Calculated properties

crystal & symmetry & case & method & electron effective mass [electron masses] \\
\hline
rubidium niobium oxide (Rb$_3$NbO$_8$) & I$\bar{4}$2m & - & DFT (PBE) & 2.26 \\
trigonal ordered WS$_{0.5}$Se$_{0.5}$Te & P3m1 & biaxially strained by -1.5% in the (0001) plane & r²SCAN+D3(BJ) & 0.52 \\